orthorhombic AgAlB₄ (Immm, orthorhombic); DFT (r2SCAN); ρ_calc: 5.193 g/cm3; mean nearest-neighbor separation: 1.978 Å; lattice constant a: 3.061 Å; b: 5.290 Å; c lattice constant: 7.033 Å; avg. NN distance at the Ag site (12 neighbors): 2.508 Å
cubic Si₄GeC₃ (P4̄3m, cubic), biaxially strained by +1.6% in the (001) plane; DFT (r2SCAN); ρ_calc: 3.551 g/cm3; mean nearest-neighbor separation: 2.007 Å; minimum first-shell distance around C: 1.976 Å; longest center-to-vertex distance in the C coordination polyhedron: 1.983 Å; out-of-plane strain normal to (001): -1.105 %